Calculated properties

hydroxylated m-ZrO2(-111) with 4.5 × 10¹⁴ bridging OH/cm², reaction O-H* + Ru(EtCp)2 → O-Ru(EtCp)* + EtCpH (Ru(EtCp)2 = bis(ethylcyclopentadienyl)ruthenium) at a full inhibitor layer of aniline (bound by aniline + OH* → C6H6N* + H2O; 2.3 per nm²), less one molecule per cell,, 1.33 nm² periodic slab model by r2SCAN+rVV10 (remark: not checked against measurements; an unconfirmed saddle) -> transition-state level, with the zero of energy at the separated reactants 1.18 eV, E_a from the adsorbed state 2.38 eV, shift of the transition-state energy by the inhibitor, inhibited less uninhibited surface, each at its best site 0.40 eV
non-crystalline InGaZnO4, reaction In-O + H2O → In-OH + H-O of one molecule with one In-O bond, at one 2.27 Å bond picked as typical, with the attacked In bonded to 6 O, and the leaving O to 2 Ga, 1 Zn and 1 In at angles of 95°, 96° and 96° to the bond by r2SCAN+rVV10 (remark: not checked against measurements; a learned potential made the glass; other bonds change too; the search is unsure in glasses with a metal) -> insertion energy of the intact molecule from the gas phase to a site beside the bond in the empty glass 0.17 eV
β-Si3N4(0001) covered with NH2 (6.0 nm⁻²) and NH (6.0 nm⁻²), band of the symmetric N-H stretch of weakly hydrogen-bonded NH2 bonded to Si (4 modes per cell) at the reacting site after the step N-H* + MoF6 → N-MoF5* + HF, slab model with a cell area of 1.5 nm² by PBEsol (remark: the product may have lower forms) -> average bond length for the stretching mode 1.023 Å
gaseous Co(MeCp), name: (methylcyclopentadienyl)cobalt by PBE0-D3(BJ)//ωB97X-D3(BJ) (remark: not checked against measurements) -> vertical EA 0.75 eV, AEA 0.79 eV, first VDE of the corresponding monoanion 0.85 eV
gaseous ScI2, name: scandium diiodide by B2GP-PLYP-D3(BJ)//ωB97X-D3(BJ) (remark: not checked against measurements) -> IP_vert 7.22 eV, adiabatic IP 6.87 eV, AEA 1.63 eV
polar o-phase (Pca21) HfO2 containing uncompensated O vacancies at a site concentration of 4.69%, zero external stress, Hf32O61 periodic cell, one domain, index 1 for the long axis and 3 for the polar axis, pointing along P relative to fluorite by r2SCAN+rVV10 (remark: not checked against measurements) -> piezoelectric tensor component e33 -1.80 C/m², piezoelectric tensor component e31 -1.36 C/m², piezoelectric tensor component e32 -1.42 C/m², piezoelectric tensor component e15 -0.16 C/m², piezoelectric tensor component e24 0.66 C/m²
aqueous cleavage of the In-O bond of In(OH)2(H2O)-OZn(OH)(H2O)2 (a cluster model of an oxide of In, Ga, Zn or Sn, such as IGZO or ITO) by HF2⁻, 3 additional explicit water molecules, 1 M etchant, pathway in which the metal first binds the incoming group by ωB97M-V/SMD//B3LYP-D4 (remark: this method missed its lab check; includes the metal's uptake of water; the metal may hold too few waters; forms with a further bridge, which can be much lower, were left out) -> electronic energy of the third intermediate relative to the separated reactants (with the bond whole and a new group other than water on the metal) -97.5 kJ/mol, TS4 electronic energy relative to infinitely separated reactants (In-O bond scission) -85.7 kJ/mol, E_el(product complex) − E_el(separated reactants) -104.3 kJ/mol
bare Ru(0001) surface, reaction RuO4 → RuO3* + O* at a full inhibitor layer of butyl(dimethylamino)dimethylsilane (bound by SiMe2(nBu)(NMe2) → SiC8H20N* + ½ H2; 1.9 per nm²), at a gas pressure of 10 Pa, in a 1.57 nm² simulation cell by transition-state theory on rev-vdW-DF2//r2SCAN+rVV10 (remark: not checked against measurements; an unconfirmed saddle; the inhibitors move aside, over an unknown barrier; with estimated vibrations) -> base-10 logarithm of the reverse rate coefficient in s⁻¹ at 250 °C 9.9, log10 of the reaction probability at 250 °C 0.0
gaseous Ru(C4H6)(CO)3⁻, doublet, rearranged, anion of: (butadiene)tricarbonylruthenium by ωB97X-D3(BJ) -> smallest Ru–C separation 1.865 Å
ZnO (P63mc), wurtzite structure, in tension along [2-1-10], other stresses relaxed by RPBE -> true tensile stress at 15% strain 14.5 GPa, true tensile stress at 17.5% strain 16.0 GPa, true tensile stress at 20% strain 16.8 GPa, true tensile stress at 21.2% strain 17.0 GPa, true tensile stress at 22.5% strain 17.0 GPa
amorphous indium gallium zinc oxide with an atomic ratio of In:Ga:Zn = 3:2:1, metal atom (of those within 4 Å) whose 1s level changes most at an O vacancy (charge +2) by HSE06 ΔSCF on r2SCAN geometries (remark: not checked against measurements; a learned potential made the glass; without the cell's charged background, about 0.2 eV higher per unit of positive charge) -> In 3d binding energy minus its mean value in the defect-free film (averaged over 4 In sites) 0.42 eV, In 3d CLS (min. of 4 In sites, site BE minus average In BE in the defect-free film) 0.17 eV, ΔBE(In 3d) relative to the In mean in the defect-free film (max of 4 In sites) 0.74 eV
rutile TiO2 with 2 Al for Ti and 1 O vacancy in 8 formula units, lowest arrangement found, (100) film at +1% biaxial strain, space group P1, the ideal rutile cell's axes, single domain at 0 K and fixed strain by PBEsol (remark: the same calculation in r2SCAN+rVV10 missed its lab check; r2SCAN+rVV10 missed a lab check of how strain shifts anatase's soft mode; undoped rutile TiO2 comes out much too soft) -> out-of-plane induced polarization at 1 MV/cm (softer sense) 2.49 μC/cm2, volumetric energy storage density (ESD) at 1 MV/cm across the film thickness in the softer bias polarity 1.25 J/cm³
freestanding (11-20)-oriented film of wurtzite GaN (P63mc, 10 cation layers thick), after adsorption of 4 H2O per 29 Å² on each of the two surfaces by one-shot HSE06 on r2SCAN+rVV10 orbitals and geometries (remark: the same calculation in r2SCAN+rVV10 missed its lab check) -> specific surface energy (mean of both faces, relative to the crystal and free H2O at 0 K) -1.3 J/m2, integral adsorption energy per H2O, starting from the uncovered film (negative for exothermic uptake) -1.417 eV
rupture of the silicon–carbon bond of the low-k organosilicate model compound SiF3-CH3 by the OH⁻ anion in an aqueous medium, no further explicit waters, etchant at 1 mol/L, associative path by PBE0-D3(BJ)/SMD//B3LYP-D4 (remark: this method missed its lab check; the change with temperature is unreliable; with so few waters the separated reactants lie too high, so the etchant seems too reactive) -> log10 k (Eyring, per bond, k in s⁻¹, 80 °C, 1 M etchant) -8.4
scission of AlCl3F* into AlCl2F* and Cl* on γ-TiAl(110) terminated by Al by optB88-vdW//rev-vdW-DF2 (remark: the same calculation in rev-vdW-DF2 missed its lab check) -> energy barrier for the surface reaction from the adsorbed initial state 0.00 eV
amorphous In-Ga-Zn oxide (In:Ga:Zn = 3:1:2), O atom (neighbours Zn at 1.86 Å (which has 4 O), Zn at 1.90 Å (4 O), In at 2.07 Å (5 O); 3.94 Å from the defect) at an O vacancy holding two H (charge 0; as two H on metals; the missing O was bonded to 1 In, 1 Ga and 2 Zn; nearest metals Zn at 1.9 Å, Ga at 1.9 Å, Zn at 2.2 Å, In at 2.8 Å and Ga at 3.4 Å) by r²SCAN (remark: not checked against measurements; a learned potential made the glass; with the core hole its sign may differ) -> initial-state ΔBE(O 1s) vs. the O mean in the defect-free film -0.70 eV, defect-induced initial-state shift in the O 1s binding energy of the same atom -0.97 eV
second transition state in the aqueous cleavage of the Ge-N bond of Ge(OH)3-NHGeH3 (a cluster model of germanium oxynitride) by HF2⁻, 3 further explicit waters, etchant at 1 mol/L, associative path; at this point: Ge-F forms by ωB97M-V/SMD//B3LYP-D4 -> Ge–N(leaving group) Wiberg bond index 0.49, IAO atomic charge at the Ge centre 1.70 e, q_IAO(leaving N) -0.86 e, Wiberg bond index (WBI) for the incipient Ge–F bond 0.14
gaseous MnCp(CO)2(NCMe), NCMe: acetonitrile by ωB97M-V//PBE0-D3(BJ) -> ground-state spin multiplicity 1
HfCl4 at the H-terminated 4H-SiC(000-1) surface, one H atom per topmost C, molecular adsorbate, areal density 1.02 nm⁻² by r2SCAN+rVV10 -> shortest adsorbate-surface Hf(ads)···H(surf) contact (non-bonded) 3.20 Å, largest Δr(Hf–Cl) upon adsorption 0.003 Å
nickel monoaluminide (No. 221), free-standing 1.29 nm diameter [100] nanowire, Al16Ni16 per period, 32 atoms in total by r²SCAN -> proportion of bulk bonds up to 2.97 Å long missing from the unrelaxed as-cut structure 19 %, share of atoms with fewer nearest neighbours than in the bulk (ideal cut) 62 %
clean (001) surface of C54-type TiSi2, reaction Hf(NMe2)4 → C8H23HfN4* + H* (by C-H scission; Hf(NMe2)4 = tetrakis(dimethylamido)hafnium) at a full inhibitor layer of bis(dimethylamino)dimethylsilane (bound by SiMe2(NMe2)2 → SiC4H12N* + C2H6N*; 1.3 per nm²), at a gas pressure of 10 Pa, in a 1.57 nm² simulation cell by transition-state theory on optB88-vdW//r2SCAN+rVV10 (remark: not checked against measurements; a product has no bond to the surface, and might desorb; the slab has a lower form; with estimated vibrations) -> base-10 logarithm of the reverse rate coefficient in s⁻¹ at 250 °C 10.3
La-doped AlN in the planar-constrained layered hexagonal phase (8.33% cation substitution, dopants sequentially filling neighboring (0001) planes), Al44La4N48 supercell, zero stress by r²SCAN (remark: not checked against measurements) -> energy difference from the wurtzite phase, E − E_wurtzite 315.1 meV per formula unit
Ce-doped wurtzite Zn0.67Mg0.33O with Ce on 2.08% of cation sites and charge-compensating vacancies on 2.08% of cation sites, fully relaxed Zn30Mg16CeO48 supercell, one special quasi-random structure by r2SCAN+rVV10 -> volume per cation 23.49 Å^3, lattice parameter ratio c/a 1.602, mean u parameter 0.3797
anatase titanium(IV) oxide, antimony on the titanium site (Sb_Ti), most favourable atomic arrangement for each defect charge by HSE06 (remark: not checked against measurements) -> relaxation volume in charge state +1 with the Fermi level at the valence band maximum 5.6 Å^3, relaxation volume ΔV_rel of the +1 charge state, Fermi energy at the conduction band edge 5.4 Å^3, change in formation energy per unit tensile biaxial strain in the (001) plane for charge state +1 with the Fermi level at the valence band maximum -27 meV/%, slope of defect formation energy vs. tensile strain, uniaxial stress along [100], charge +1, Fermi level at the valence band edge -11 meV/%
aqueous equilibrium [MnF3(H2O)3]⁻ ⇌ [MnF3(OH)]²⁻ + 2 H2O + H⁺ by LC-ωPBE-D3(BJ)/SMD//B3LYP-D4 with no outer waters and a literature proton hydration energy (remark: the same calculation in ωB97M-V/SMD missed its lab check; the method's mean absolute error on like measurements is 4.1 log units) -> negative base-10 logarithm of the acid dissociation constant at 25 °C 10.6
hydroxylated monoclinic HfO2(-111) surface (2.3 terminal OH/nm², 2.3 bridging OH/nm²), surface O atom (bonded to Hf, and to Mo of the adsorbate; accepting an H bond from O; 0.1 Å above the adsorbate-free surface's top heavy atom) beside the adsorbed product of the step O-MoO2Cl* + H2O → O-MoO2(OH)* + HCl (earlier: MoO2Cl2 binds at O-H and loses Cl as HCl), surface coverage 0.76 nm⁻² by r2SCAN+rVV10 (remark: the product may have lower forms) -> r(O-Hf) 2.20 Å, d(O–Mo_ads) 1.79 Å, H···acceptor distance of the hydrogen bond accepted from O 2.08 Å
Al(C2H5)I(ads) → Al(C2H5)(ads) + I(ads) on Al-terminated θ-phase CuAl2(001) by harmonic transition-state theory on RPBE//rev-vdW-DF2 (remark: the saddle has no imaginary mode on a rigid slab) -> log10 k_f(200 °C) in s⁻¹ 10.3, log10 k_f(300 °C) in s⁻¹ 10.7, log10 k_f(400 °C) in s⁻¹ 11.0, log10 k_b (s⁻¹ per site, unit coverages) at 300 °C 11.8
gaseous CFBr2I, name: dibromofluoroiodomethane by B2GP-PLYP-D3(BJ)//ωB97X-D3(BJ) (remark: not checked against measurements) -> vertical EA 0.74 eV, AEA 1.69 eV, first VDE of the corresponding monoanion 2.65 eV
moly disilicide (No. 139), C11b, (110)[1-11] shear at constant hydrostatic stress σ_h = 2 GPa (tensile), other σ_ij relaxed, stress and strain referenced to the state under σ_h alone by r²SCAN -> true shear stress at a shear strain of 21% 29.4 GPa, true shear stress at a shear strain of 24.5% 30.5 GPa, true shear stress at a shear strain of 28% 30.1 GPa, true shear stress at a shear strain of 31.5% 27.9 GPa
Si-doped GaN (P63mc, 1.39% of Ga sites substituted, 6.1×10²⁰ cm⁻³), periodic charge-neutral doping, pristine r2SCAN lattice constants, SOC not included by LAK on r2SCAN geometries (remark: the same calculation in HSE06 missed its lab check) -> calculated band-gap change ΔE_g for jellium electron doping of the pure host to the same carrier concentration -0.010 eV, optical band gap widening (undoped host, same electron concentration, jellium background) 1.041 eV, electron optical effective mass (undoped host, same electron concentration, jellium background) 0.373 m0, bare plasma energy of the jellium-doped host at the same electron density 1.50 eV
interstitial H in amorphous Ga-Zn oxide (Ga:Zn = 1:1), 162-atom sample no. 2 by HISS (remark: a learned potential made the glass; the activation energy is too high, to judge by measurements) -> long-range diffusion barrier relative to the most stable site, q = +1 1.25 eV
[Fe(C2H8N2)(OH)(H2O)3]²⁺ dissolved in water, octahedral, sextet, ligand bound by 2 amine N; ligand, in any protonation state: ethylenediamine by B3LYP-D4/C-PCM with 12 explicit outer waters -> avg. d(Fe–N_amine) 2.167 Å, mean Fe–OH bond distance 1.871 Å, ⟨r(Fe–OH2)⟩ 2.111 Å, hydrogen-bond number N_HB (donor: solute, acceptor: outer waters) 8, number of H-bonds accepted from outer-shell waters 3